compound & space group & case & functional & calculated direct gap E$_{g}$,dir [eV] \\
\hline
monoclinic TlPO$_{3}$(001) surface & P2$_{1}$/c & 12.1 Å thick film & HSE12s & 5.291 \\
triclinic La$_{3}$AuS$_{6}$ & P$\bar{1}$ & - & r2SCAN+SOC & 1.285 \\